DFT results

When TaMnFeGe [F-43m] is calculated with r²SCAN, the conduction-band density-of-states effective mass is 1.1 m_e, the conduction-band effective DOS at 300 K is 2.9e+19 per cm³, the energy difference between the first and second conduction bands is 0.10 eV, the hole effective mass m_p* is 0.66 m_e, the hole DOS effective mass is 1.3 m_e and the 300 K effective density of valence-band states N_V is 3.8e+19 per cm³.
We ran r2SCAN+rVV10 on CrSeBr (chromium selenide bromide) [P3m1] and found that its conduction-band density-of-states effective mass is 2.7 m_e, its conduction-band effective DOS at 300 K is 1.1e+20 per cm³, its energy offset of the next same-spin conduction band is 0.02 eV, its separation between the spin-up and spin-down conduction band minima is 0.74 eV, its hole effective mass m_p* is 1.6 m_e and its hole DOS effective mass is 2.4 m_e.
When Ra2PCl [R-3m] is calculated with r2SCAN+rVV10, the conduction-band density-of-states effective mass is 1.1 m_e, the conduction-band effective DOS at 300 K is 3.1e+19 per cm³, the energy difference between the first and second conduction bands is 2.17 eV, the hole effective mass m_p* is 6.4 m_e, the hole DOS effective mass is 16 m_e and the 300 K effective density of valence-band states N_V is 1.6e+21 per cm³.
We ran r²SCAN on Ag2Cr2O7 [P-1] and found that its conduction-band density-of-states effective mass is 6.1 m_e, its conduction-band effective DOS at 300 K is 3.7e+20 per cm³, its energy difference between the first and second conduction bands is 0.03 eV, its hole effective mass m_p* is 5.4 m_e, its hole DOS effective mass is 6.5 m_e and its 300 K effective density of valence-band states N_V is 4.2e+20 per cm³.
When NZP-type RbZr2(AsO4)3 is calculated with r²SCAN, the conduction-band density-of-states effective mass is 14 m_e, the conduction-band effective DOS at 300 K is 1.3e+21 per cm³, the energy difference between the first and second conduction bands is 0.00 eV, the hole effective mass m_p* is 3.1 m_e, the hole DOS effective mass is 3.0 m_e and the 300 K effective density of valence-band states N_V is 1.3e+20 per cm³.
When Cs2BaCu2Cl6 [C2/m] is calculated with r2SCAN+rVV10, the conduction-band density-of-states effective mass is 0.47 m_e, the conduction-band effective DOS at 300 K is 8.1e+18 per cm³, the energy difference between the first and second conduction bands is 0.56 eV, the hole effective mass m_p* is 8.4 m_e, the hole DOS effective mass is 8.8 m_e and the 300 K effective density of valence-band states N_V is 6.6e+20 per cm³.
We ran r2SCAN+rVV10 on BiSeCl [Pnma] and found that its conduction-band density-of-states effective mass is 1.6 m_e, its conduction-band effective DOS at 300 K is 5e+19 per cm³, its energy difference between the first and second conduction bands is 0.00 eV, its hole effective mass m_p* is 2.4 m_e, its hole DOS effective mass is 6.6 m_e and its 300 K effective density of valence-band states N_V is 4.2e+20 per cm³.
When LiCeIn2Cl6 [C2/m] is calculated with r2SCAN+U, the conduction-band density-of-states effective mass is 21 m_e, the conduction-band effective DOS at 300 K is 2.4e+21 per cm³, the energy offset of the next same-spin conduction band is 0.00 eV, the separation between the spin-up and spin-down conduction band minima is 0.38 eV, the hole DOS effective mass is 19 m_e and the 300 K effective density of valence-band states N_V is 2.1e+21 per cm³.
We ran r2SCAN+U+rVV10 on SrAg2MnCl6 [R-3] and found that its conduction-band density-of-states effective mass is 0.25 m_e, its conduction-band effective DOS at 300 K is 3.2e+18 per cm³, its energy offset of the next same-spin conduction band is 2.01 eV, its separation between the spin-up and spin-down conduction band minima is 0.10 eV, its hole effective mass m_p* is 7.1 m_e and its hole DOS effective mass is 8.6 m_e.
We ran r²SCAN on RbHgPdF6 [C2] and found that its conduction-band density-of-states effective mass is 14 m_e, its conduction-band effective DOS at 300 K is 1.2e+21 per cm³, its energy offset of the next same-spin conduction band is 0.95 eV, its separation between the spin-up and spin-down conduction band minima is 0.27 eV, its hole effective mass m_p* is 39 m_e and its hole DOS effective mass is 16 m_e.
When Li3GdAs2 [P-3m1] is calculated with r²SCAN, the conduction-band density-of-states effective mass is 1.1 m_e, the conduction-band effective DOS at 300 K is 2.8e+19 per cm³, the energy offset of the next same-spin conduction band is 0.53 eV, the hole effective mass m_p* is 0.41 m_e, the hole DOS effective mass is 0.76 m_e and the 300 K effective density of valence-band states N_V is 1.7e+19 per cm³.
When BaMgCrF7 [P21/c] is calculated with r2SCAN+U, the conduction-band density-of-states effective mass is 10 m_e, the conduction-band effective DOS at 300 K is 8.2e+20 per cm³, the energy offset of the next same-spin conduction band is 0.00 eV, the separation between the spin-up and spin-down conduction band minima is 0.91 eV, the hole DOS effective mass is 27 m_e and the 300 K effective density of valence-band states N_V is 3.4e+21 per cm³.
We ran r2SCAN+rVV10 on RbNa3Ag2Sb2 [Pm] and found that its conduction-band density-of-states effective mass is 0.28 m_e, its conduction-band effective DOS at 300 K is 3.7e+18 per cm³, its energy difference between the first and second conduction bands is 0.61 eV, its hole effective mass m_p* is 0.65 m_e, its hole DOS effective mass is 1.1 m_e and its 300 K effective density of valence-band states N_V is 3e+19 per cm³.
We ran r2SCAN+rVV10 on RbAsCl6 [F-43m] and found that its conduction-band density-of-states effective mass is 0.51 m_e, its conduction-band effective DOS at 300 K is 9.1e+18 per cm³, its energy difference between the first and second conduction bands is 4.66 eV, its hole effective mass m_p* is 2.2 m_e, its hole DOS effective mass is 8.9 m_e and its 300 K effective density of valence-band states N_V is 6.7e+20 per cm³.
When La2AlRhO6 [Fm-3m] is calculated with r²SCAN, the conduction-band density-of-states effective mass is 1.7 m_e, the conduction-band effective DOS at 300 K is 5.3e+19 per cm³, the energy difference between the first and second conduction bands is 1.03 eV, the hole effective mass m_p* is 2.1 m_e, the hole DOS effective mass is 11 m_e and the 300 K effective density of valence-band states N_V is 9.1e+20 per cm³.
We ran r2SCAN+rVV10 on Sr2Bi2O2Te3 [C2/m] and found that its conduction-band density-of-states effective mass is 1.3 m_e, its conduction-band effective DOS at 300 K is 3.6e+19 per cm³, its energy difference between the first and second conduction bands is 0.82 eV, its hole effective mass m_p* is 0.34 m_e, its hole DOS effective mass is 0.79 m_e and its 300 K effective density of valence-band states N_V is 1.8e+19 per cm³.
When FrHg3F7 [C2/m] is calculated with r²SCAN, the conduction-band density-of-states effective mass is 0.42 m_e, the conduction-band effective DOS at 300 K is 6.9e+18 per cm³, the energy difference between the first and second conduction bands is 3.31 eV, the hole effective mass m_p* is 3.0 m_e, the hole DOS effective mass is 7.4 m_e and the 300 K effective density of valence-band states N_V is 5e+20 per cm³.
We ran r2SCAN+U+rVV10 on CsHg2MnCl8 [P-1] and found that its conduction-band density-of-states effective mass is 7.0 m_e, its conduction-band effective DOS at 300 K is 4.6e+20 per cm³, its energy offset of the next same-spin conduction band is 1.59 eV, its hole effective mass m_p* is 8.7 m_e, its hole DOS effective mass is 10 m_e and its 300 K effective density of valence-band states N_V is 8.1e+20 per cm³.
When YFeO3 (YFO) [R-3c] is calculated with r2SCAN+U, the conduction-band density-of-states effective mass is 27 m_e, the conduction-band effective DOS at 300 K is 3.4e+21 per cm³, the energy offset of the next same-spin conduction band is 0.06 eV, the hole effective mass m_p* is 1.2 m_e, the hole DOS effective mass is 3.2 m_e and the 300 K effective density of valence-band states N_V is 1.4e+20 per cm³.
When KNa2Zn2F7 [I4/mmm] is calculated with r²SCAN, the conduction-band density-of-states effective mass is 0.51 m_e, the conduction-band effective DOS at 300 K is 9.2e+18 per cm³, the energy difference between the first and second conduction bands is 1.57 eV, the hole effective mass m_p* is 2.2 m_e, the hole DOS effective mass is 7.6 m_e and the 300 K effective density of valence-band states N_V is 5.3e+20 per cm³.
When TlPrIn2I6 [R3] is calculated with r2SCAN+rVV10, the conduction-band density-of-states effective mass is 4.6 m_e, the conduction-band effective DOS at 300 K is 2.5e+20 per cm³, the energy difference between the first and second conduction bands is 0.05 eV, the hole effective mass m_p* is 1.2 m_e, the hole DOS effective mass is 1.3 m_e and the 300 K effective density of valence-band states N_V is 3.9e+19 per cm³.
When CsVIO6 [P312] is calculated with r²SCAN, the conduction-band density-of-states effective mass is 9.4 m_e, the conduction-band effective DOS at 300 K is 7.3e+20 per cm³, the energy offset of the next same-spin conduction band is 0.12 eV, the hole effective mass m_p* is 4.4 m_e, the hole DOS effective mass is 7.8 m_e and the 300 K effective density of valence-band states N_V is 5.5e+20 per cm³.
We ran r2SCAN+rVV10 on C12H12N4O2S [P-1] and found that its conduction-band density-of-states effective mass is 5.2 m_e, its conduction-band effective DOS at 300 K is 2.9e+20 per cm³, its energy difference between the first and second conduction bands is 0.01 eV, its hole effective mass m_p* is 6.7 m_e, its hole DOS effective mass is 6.2 m_e and its 300 K effective density of valence-band states N_V is 3.8e+20 per cm³.
When NbICl3 [Immm] is calculated with r2SCAN+rVV10, the conduction-band density-of-states effective mass is 3.8 m_e, the conduction-band effective DOS at 300 K is 1.9e+20 per cm³, the energy difference between the first and second conduction bands is 0.18 eV, the hole effective mass m_p* is 11 m_e, the hole DOS effective mass is 15 m_e and the 300 K effective density of valence-band states N_V is 1.5e+21 per cm³.
We ran r2SCAN+U on NaMoSiO5 [C2/c] and found that its conduction-band density-of-states effective mass is 1.9 m_e, its conduction-band effective DOS at 300 K is 6.4e+19 per cm³, its energy offset of the next same-spin conduction band is 0.00 eV, its separation between the spin-up and spin-down conduction band minima is 0.74 eV, its hole effective mass m_p* is 1.5 m_e and its hole DOS effective mass is 1.5 m_e.
We ran r2SCAN+rVV10 on FrEuCl3 [I4/mcm] and found that its conduction-band density-of-states effective mass is 0.23 m_e, its conduction-band effective DOS at 300 K is 2.8e+18 per cm³, its energy offset of the next same-spin conduction band is 0.26 eV, its separation between the spin-up and spin-down conduction band minima is 0.11 eV, its hole effective mass m_p* is 16 m_e and its hole DOS effective mass is 14 m_e.
When RbF3 [P212121] is calculated with r²SCAN, the conduction-band density-of-states effective mass is 29 m_e, the conduction-band effective DOS at 300 K is 3.9e+21 per cm³, the energy difference between the first and second conduction bands is 0.00 eV, the hole effective mass m_p* is 25 m_e, the hole DOS effective mass is 19 m_e and the 300 K effective density of valence-band states N_V is 2.1e+21 per cm³.
We ran r²SCAN on Cu2HgGeSe2S2 [Fmm2] and found that its conduction-band density-of-states effective mass is 0.087 m_e, its conduction-band effective DOS at 300 K is 6.5e+17 per cm³, its energy difference between the first and second conduction bands is 1.97 eV, its hole effective mass m_p* is 0.95 m_e, its hole DOS effective mass is 2.0 m_e and its 300 K effective density of valence-band states N_V is 7.2e+19 per cm³.
When CsRb(BH4)2 [R-3m] is calculated with r²SCAN, the conduction-band density-of-states effective mass is 1.3 m_e, the conduction-band effective DOS at 300 K is 3.9e+19 per cm³, the energy difference between the first and second conduction bands is 1.61 eV, the hole effective mass m_p* is 4.8 m_e, the hole DOS effective mass is 7.2 m_e and the 300 K effective density of valence-band states N_V is 4.9e+20 per cm³.
We ran r2SCAN+U on MgGaVO4 [P4122] and found that its conduction-band density-of-states effective mass is 4.3 m_e, its conduction-band effective DOS at 300 K is 2.2e+20 per cm³, its energy offset of the next same-spin conduction band is 0.00 eV, its hole effective mass m_p* is 12 m_e, its hole DOS effective mass is 7.9 m_e and its 300 K effective density of valence-band states N_V is 5.6e+20 per cm³.
We ran r2SCAN+rVV10 on SrAg2CuCl6 [P1] and found that its conduction-band density-of-states effective mass is 16 m_e, its conduction-band effective DOS at 300 K is 1.6e+21 per cm³, its energy offset of the next same-spin conduction band is 2.66 eV, its hole effective mass m_p* is 6.6 m_e, its hole DOS effective mass is 8.0 m_e and its 300 K effective density of valence-band states N_V is 5.7e+20 per cm³.
When monoclinic rubidium bichromate [P21/c] is calculated with r²SCAN, the conduction-band density-of-states effective mass is 20 m_e, the conduction-band effective DOS at 300 K is 2.3e+21 per cm³, the energy difference between the first and second conduction bands is 0.00 eV, the hole effective mass m_p* is 45 m_e, the hole DOS effective mass is 23 m_e and the 300 K effective density of valence-band states N_V is 2.7e+21 per cm³.